Computed values

compound & symmetry & method & result \\
\hline
FeCuSbAsO$_6$ & R3 & CHGNet 0.3.0 (machine-learned potential) & Hill-averaged shear modulus G$_H$ 21.72 GPa; polycrystalline Young's modulus (Hill) 61.22 GPa; elastic stiffness c11 159.4 GPa; elastic stiffness c12 127.0 GPa; elastic stiffness c13 88.62 GPa; elastic stiffness c33 121.1 GPa \\
Ba$_5$SnGe$_2$ & Fmmm & r2SCAN+D3(BJ)-ATM & N(E) within ~0.4 eV of E$_F$ 0.419 states/eV per atom \\